Calculations on the band of the O-H stretch of hydrogen-bonded OH bonded to two Al (one mode per cell) at the reacting site before the step Ru(dmbd)(CO)3 → Ru(dmbd)(CO)2* + CO (dmbd = 2,3-dimethylbutadiene) on hydroxylated α-Al2O3(0001), with 15.3 bridging OH per nm² (1.4 nm² cell) with rev-vdW-DF2 (remark: such values missed their lab check in r2SCAN+rVV10) yield a harmonic wavenumber of 3429 cm-1.

With DFT-PBEsol, we obtain for the band of the rock of CH3 bonded to N (mixed with the antisymmetric N-C stretch of CH3 bonded to N; the 3rd highest in wavenumber of 3 such; 2 modes per cell) at the reacting site before the step NMe2* + H* → HNMe2 (earlier: HNMe2 dissociates at a bond to H) on uncovered (0001) face of ruthenium (1.0 nm² cell) (remark: such values missed their lab check in r2SCAN+rVV10) a harmonic wavenumber (intensity-weighted mean) of 1012 cm-1.

With DFT-r2SCAN, we obtain for an arsenic antisite on the gallium site next to a boron dopant on a gallium site in zinc-blende gallium arsenide (charge +1, Cs symmetry, local vibrational mode: the highest of 3) a harmonic wavenumber of 501 cm-1, a harmonic wavenumber (64-site cell, one k-point) of 516 cm-1 and a harmonic wavenumber (¹⁰B in place of ¹¹B at the defect's B) of 523 cm-1.

With rev-vdW-DF2, we obtain for the band of the C-C stretch of CH3 bonded to C (mixed with the C-C stretch of CH2 bonded to C and Si; one mode per cell) at the reacting site after the step Si-H* + Si(nPr)Cl3 → Si-Si(nPr)Cl2* + HCl on H-passivated Si(100)-2×1 surface made up of H–Si–Si–H dimers (1.2 nm² cell) (remark: the product may have lower forms) a harmonic wavenumber of 1019 cm-1.

With r²SCAN+rVV10, we obtain for the band of the skeletal bend at CH bonded to two C and Hf (the lower in wavenumber of 2 such; 2 modes per cell) at the reacting site after the step O-Hf(C5H5)(NMe2)(OH)* + H2O → O-Hf(C5H5)(OH)2* + HNMe2 (earlier: HfCp(NMe2)3 binds at O-H and loses NMe2 as HNMe2, then H2O replaces the grafted group's NMe2 with OH, releasing HNMe2) on low-cristobalite SiO2(101) (single-silanol coverage: 4.9 nm⁻²) (1.6 nm² cell) (remark: such values missed their lab check in r2SCAN+rVV10; the product may have lower forms) a harmonic wavenumber (intensity-weighted mean) of 631 cm-1 and a harmonic wavenumber with D in place of H of 551 cm-1.

With rev-vdW-DF2, we obtain for the band of the Si-O stretch of O bonded to Hf and Si (one mode per cell) at the reacting site after the step O-H* + SiMe3(NMe2) → O-SiMe3* + HNMe2 on amorphous HfO2 surface with 6.7 OH groups per nm² (1.2 nm² cell) (remark: such values missed their lab check in r2SCAN+rVV10; one small patch, and a learned potential made the glass; the product may have lower forms) a harmonic wavenumber of 925 cm-1.

With rev-vdW-DF2, we obtain for the band of the antisymmetric Mo-O stretch of O bonded to three Mo and Si (the higher in wavenumber of 2 such; one mode per cell) at the reacting site after the step SiMe3(NMe2) → SiMe3* + NMe2* on Mo(110) with 0.5 ML O in threefold hollows, (2×1) (1.1 nm² cell) (remark: such values missed their lab check in r2SCAN+rVV10; the product may have lower forms) a harmonic wavenumber of 438 cm-1.

With rev-vdW-DF2, we obtain for the band of the symmetric Pt-C stretch of CH3 bonded to Pt (one mode per cell) at the reacting site after the step Pt(MeCp)Me3 → C9H15Pt* + H* (Pt(MeCp)Me3 dissociates at a C-H bond of the ring's methyl) on (2×2)-O/Ir(111), 0.25 ML in fcc hollow sites (1.0 nm² cell) (remark: such values missed their lab check in r2SCAN+rVV10; the product may have lower forms) a harmonic wavenumber of 553 cm-1.

Calculations on the band of the bend of OH bonded to Ga and In (the higher in wavenumber of 2 such; one mode per cell) at the reacting site after the step O-MoO2Cl* + H2O → O-MoO2(OH)* + HCl (earlier: MoO2Cl2 binds at O-H and loses Cl as HCl) on amorphous InGaZnO4 surface with 6.9 OH groups per nm² (1.2 nm² cell) with rev-vdW-DF2 (remark: such values missed their lab check in r2SCAN+rVV10; one small patch, and a learned potential made the glass; the product may have lower forms) yield a harmonic wavenumber of 1054 cm-1.

Calculations on a carbon dopant on an oxygen site in rock-salt magnesium oxide (charge +4, C3v symmetry, local vibrational mode: the highest of 2) with DFT-r2SCAN (remark: its lab check passed, but had no case like this) yield a harmonic wavenumber of 962 cm-1 and a harmonic wavenumber (¹³C in place of ¹²C at the defect's C) of 934 cm-1.

With DFT-r2SCAN, we obtain for a nitrogen dopant on an oxygen site next to a silicon dopant on an yttrium site in cubic yttria (Ia-3) (charge +4, C1 symmetry, local vibrational mode: the 5th highest of 6) (remark: its lab check passed, but had no case like this) a harmonic wavenumber of 706 cm-1, a harmonic wavenumber (³⁰Si in place of ²⁸Si at the defect's Si) of 704 cm-1, a harmonic wavenumber (¹⁵N in place of ¹⁴N at the defect's N) of 695 cm-1 and a harmonic wavenumber (¹⁸O in place of ¹⁶O at an O 1.46 Å from the defect's N) of 694 cm-1.

With DFT-r2SCAN, we obtain for an aluminum dopant on an indium site next to a nitrogen dopant on an oxygen site in c-indium(III) oxide (charge 0, C1 symmetry, local vibrational mode: the 3rd highest of 3, in a phonon gap) (remark: its lab check passed, but had no case like this) a harmonic wavenumber of 275 cm-1, a harmonic wavenumber (¹⁵N in place of ¹⁴N at the defect's N) of 275 cm-1 and a harmonic wavenumber (¹⁸O in place of ¹⁶O at an O 2.01 Å from the defect's Al) of 271 cm-1.

Calculations on a loss peak (mostly the antisymmetric N-H stretch of weakly hydrogen-bonded NH2 bonded to Hf and Si) in the infrared difference spectrum (after less before, reacting groups only, field normal to the surface, 20 cm-1 line width) of the step N-HfCl3* + N2H4 → N-HfCl2(NHNH2)* + HCl (earlier: HfCl4 binds at N-H and loses Cl as HCl) on β-Si3N4(0001) with 6.0 NH2/nm² and 6.0 NH/nm² (1.5 nm² cell) with r²SCAN+rVV10 (remark: such values missed their lab check in r2SCAN+rVV10; the product may have lower forms) yield a harmonic wavenumber of 3554 cm-1.

With rev-vdW-DF2, we obtain for the band of the Mo-Cl stretch of Cl bonded to Mo (one mode per cell) at the reacting site after the step MoO2Cl2 → MoO2Cl* + Cl* on uncovered (111) face of copper (0.9 nm² cell) (remark: such values missed their lab check in r2SCAN+rVV10; the product may have lower forms) a harmonic wavenumber of 409 cm-1.

Calculations on substitutional tin next to lithium in an interstitial position in diamond-cubic germanium (Fd-3m) (at the measured lattice, charge +1, C2v symmetry, local vibrational mode: the 2nd highest of 3) with DFT-HSE06 yield a harmonic wavenumber (64-site cell, one k-point) of 370 cm-1.

Calculations on the band of the antisymmetric deformation of CH3 bonded to N (the higher in wavenumber of 2 such; 2 modes per cell) at the reacting site after the step SiMe3(NMe2) → SiMe3* + NMe2* on bare W(110) (1.1 nm² cell) with rev-vdW-DF2 (remark: such values missed their lab check in r2SCAN+rVV10; the product may have lower forms) yield a harmonic wavenumber (intensity-weighted mean) of 1431 cm-1.

Calculations on the band of the skeletal bend at Mo bonded to Cl and five O (mixed with the antisymmetric Zr-O stretch of O bonded to Mo and two Zr; one mode per cell) at the reacting site after the step O-H* + MoO2Cl2 → O-MoO2Cl* + HCl on hydroxyl-covered monoclinic ZrO2(001) with 7.5 bridged OH groups per nm² (1.1 nm² cell) with rev-vdW-DF2 (remark: such values missed their lab check in r2SCAN+rVV10; the product may have lower forms; less sure, as it couples to atoms that were held) yield a harmonic wavenumber of 593 cm-1.

Calculations on Y on Zr's site next to interstitial H in ZrSiO4 (I41/amd) (charge 0, C1 symmetry, local vibrational mode: the 2nd highest of 4, a bend or wag of H across its bond to O) with RPBE at r²SCAN's lattice (remark: the structure may be metastable in r2SCAN) yield a harmonic wavenumber of 1240 cm-1.

Calculations on a nitrogen self-interstitial next to a nitrogen self-interstitial in wurtzite gallium nitride (charge 0, C1 symmetry, local vibrational mode: the 3rd highest of 7 found about its light atoms) with DFT-r2SCAN yield a harmonic wavenumber of 1006 cm-1, a harmonic wavenumber (¹⁵N in place of ¹⁴N at both of the defect's N) of 986 cm-1 and a harmonic wavenumber (¹⁵N in place of ¹⁴N at an N 1.36 Å from the defect's N) of 993 cm-1.

With RPBE at r²SCAN's lattice, we obtain for a missing phosphorus atom next to hydrogen in an interstitial position in 3C-gallium phosphide (charge 0, C2v symmetry, local vibrational mode: the 3rd highest of 3, a bend or wag of H across its bonds to Ga and Ga) (remark: the cell may be too small; may depend on the cell's size and k-points) a harmonic wavenumber of 659 cm-1.

Calculations on P on In's site next to P on In's site in zinc-blende InP (F-43m) (charge 0, C1 symmetry, local vibrational mode: the highest of 15 found about its light atoms) with PBEsol at r²SCAN's lattice (remark: further local modes may be missing) yield a harmonic wavenumber (64-site cell, one k-point) of 416 cm-1.

With rev-vdW-DF2, we obtain for the band of the Hf-O stretch of O bonded to Ga and Hf (mixed with the Ga-O stretch of O bonded to Ga and Hf; one mode per cell) at the reacting site after the step HfCl4 → HfCl3* + Cl* on Ga2O3(010) (β phase, clean surface) (1.4 nm² cell) (remark: such values missed their lab check in r2SCAN+rVV10; other bonds also changed, which the equation doesn't show; the product may have lower forms) a harmonic wavenumber of 882 cm-1.

With HSE06 at r²SCAN's lattice, we obtain for a gallium dopant on a silicon site next to a magnesium dopant on a silicon site in 4H-silicon carbide (P6_3mc) (4H polytype, charge -1, Cs symmetry, local vibrational mode: the 2nd highest of 3, mostly of atoms other than the defect's Mg, in a phonon gap) (remark: its lab check passed, but had no case like this; the ground state's spin is unsure) a harmonic wavenumber of 690 cm-1.

Calculations on a vacancy of W next to interstitial H in 2H-WSe2 (P63/mmc) (2H polytype, at the measured lattice, charge -2, Cs but nearly C2v symmetry, local vibrational mode: the highest of 3) with RPBE yield a harmonic wavenumber of 1230 cm-1.

Calculations on an aluminum dopant on a lanthanum site next to a nitrogen dopant on an oxygen site in A-type lanthana (charge +4, at a 4-fold site of O, C1 symmetry, local vibrational mode: the highest of 6) with HSE06 at r²SCAN's lattice (remark: its lab check passed, but had no case like this) yield a harmonic wavenumber of 1249 cm-1.